At the optB88-vdW//rev-vdW-DF2 level, the reaction CH3CH* → CH2CH* + H* on Ru(0001) (remark: the same calculation in rev-vdW-DF2 missed its lab check) shows an activation barrier from the adsorbed reactant of 0.40 eV.